First-principles data

the aqueous cleavage of the Sn-O bond of Sn(CH3)(OH)2-OSn(OH)2CH3 (a cluster model of a tin-oxo resist) by H2O2 (keeping its O-O bond) (3 further explicit waters, etchant at 1 mol/L, a path on which the metal first binds the new group) was studied in PBE0-D3(BJ)/SMD//B3LYP-D4 (remark: this method missed its lab check; the change with temperature is unreliable; the metal has fewer neighbors than in many solids, so may react far more easily than its film; the metal may hold too few waters; ωB97M-V's barriers on metals are below measured ones; forms with a further bridge, which can be much lower, were left out), where its common logarithm of the transition-state theory (TST) rate per bond per second in 1 molar etchant at 80 °C equals 9.7.